When Li2HgSnTe4 (I-42m) is calculated with DFT-r2SCAN, the calculated smallest direct gap is 0.856 eV.